* wurtzite GaN with Ca on 4.17% of the cation sites and Ge on 4.17% of the cation sites, stress-free, one quasi-random Ga44Ca2Ge2N48 cell: r2SCAN+rVV10 (remark: not checked against measurements) lattice constant a 3.198 Å, lattice constant c 5.199 Å
* wurtzite ZnO with Mn on 33.3% of the cation sites, stress-free, one quasi-random Zn32Mn16O48 cell: r2SCAN (remark: not checked against measurements; an electronic state is unsure) lattice constant a 3.284 Å, lattice constant c 5.270 Å
* rock-salt SrO with 2 Be for Sr in 16 formula units, one quasi-random cell, stress-free, space group P-1, pseudocubic axes a ≤ b ≤ c: r2SCAN+rVV10 (remark: not checked against measurements) lattice constant a 5.086 Å, lattice constant b 5.092 Å, lattice constant c 5.107 Å, volume per formula unit 32.99 Å³, largest deviation of a cell angle from 90° 2.9 degrees
* rutile TiO2 with 1 Y for Ti and 1 Cl for O in 16 formula units, lowest arrangement found, stress-free, space group Cm, the ideal rutile cell's axes a ≤ b: LDA (remark: not checked against measurements; the rutile cell can't hold a distortion that may lower it; its symmetry isn't settled) lattice constant a 4.628 Å, lattice constant b 4.628 Å, lattice constant c 2.972 Å, volume per formula unit 31.79 Å³, largest deviation of a cell angle from 90° 2.6 degrees
* ZB Al0.75Sc0.25N:Si,C (2.08% of cations replaced by Si, 2.08% of anions by C), stress-free, Al35Sc12SiCN47 SQS supercell, one configuration: PBEsol (remark: not checked against measurements) lattice constant a 4.494 Å
* SrZrO3 (perovskite, 8 f.u.) with 1 Bi-for-Sr and 1 Li-for-Sr substitutions, cell relaxed to zero stress, most favorable configuration found, in space group Pm, pseudocubic coordinate system with a ≤ b ≤ c: r2SCAN+rVV10 (remark: not checked against measurements; another form of the cell is lower in this method) lattice constant a 4.070 Å, lattice constant b 4.087 Å, lattice constant c 4.092 Å, volume per formula unit 68.05 Å³, mean bond angle at the anions that join octahedra 152.7 degrees, largest deviation of a cell angle from 90° 0.8 degrees
* layered Ruddlesden-Popper perovskite Ba4Ti3O10, (001) film, in-plane biaxial strain of +2%, space group No. 42 (Fmm2), axes of the ideal parent RP cell, a ≤ b: PBEsol (remark: not checked against measurements) lattice constant a 4.079 Å, lattice constant b 4.079 Å, lattice constant c 28.589 Å, volume per formula unit 237.78 Å³, mean bond angle at the anions that join octahedra 172.0 degrees
* sphalerite-structure ZnO:(Na,In) with 8.33 at.% Na and 8.33 at.% In relative to all cations, stress-free, Zn40Na4In4O48 SQS supercell, one configuration: LDA (remark: not checked against measurements) lattice constant a 4.558 Å
* perovskite SrTiO3 with 4 Ba for Sr in 8 formula units, one quasi-random cell, (110) film at -2% biaxial strain, space group Ama2, pseudocubic axes a ≤ b: r2SCAN+rVV10 (remark: not checked against measurements; for one orientation of the dopants) lattice constant a 3.938 Å, lattice constant b 3.938 Å, lattice constant c 3.871 Å, volume per formula unit 59.99 Å³, mean bond angle at the anions that join octahedra 174.6 degrees, largest deviation of a cell angle from 90° 1.9 degrees
* layered hexagonal (held flat) AlN with Ca on 8.33% of the cation sites and Zr on 8.33% of the cation sites, clamped to the wurtzite phase's (0001) plane at -2% biaxial strain, one quasi-random Al40Ca4Zr4N48 cell: r2SCAN+rVV10 (remark: not checked against measurements) lattice constant a 3.142 Å, lattice constant c 4.732 Å
* oxygen-deficient Al-doped rutile TiO2 (2 Ti-site Al and 1 O vacancy in 8 f.u.), lowest-energy configuration found, (110) film strained 50% of the way to the MoO2 lattice, space group Cm, ideal rutile axes with a ≤ b: PBEsol (remark: not checked against measurements; the film keeps a shear from its dopants' order) lattice constant a 4.638 Å, lattice constant b 4.638 Å, lattice constant c 2.861 Å
* rock salt GaN with Be on 16.7% of the cation sites and Ti on 16.7% of the cation sites, stress-free, one quasi-random Ga32Be8Ti8N48 cell: r2SCAN+rVV10 (remark: not checked against measurements) lattice constant a 4.206 Å